Computed values

When the tetragonal HgS3Sn2 (100) surface (I4/mmm, No. 139) (3.9 Å film) is calculated with HSE06 hybrid DFT (remark: doubtful: it includes the strain energy of another functional's geometry), the E_surf is 0.06 J/m².
When the hexagonal AlCoTi (10-10) surface (P-62m, No. 189) (8.0 Å film) is calculated with r2SCAN meta-GGA, the net spin moment is 0.08 Bohr magnetons per atom.